Calculated properties

- 4H-SiC, Ti–vacancy defect pair (TiSi–VSi), 4H polytype, charge -2, spin 1, on the hexagonal site of Si and the quasi-cubic site of Si, about Cs symmetry, nucleus: C with 3 Si at 1.83 Å, with the most spin, mean of 2 alike: DD-PBE0 on HSE06 geometries ¹³C isotropic hyperfine parameter a_iso 57.6 MHz, anisotropic ¹³C HFC A_aniso (A∥ = A_iso + 2A_aniso) 22.9 MHz, net spin within the atom's Voronoi cell 0.521 electrons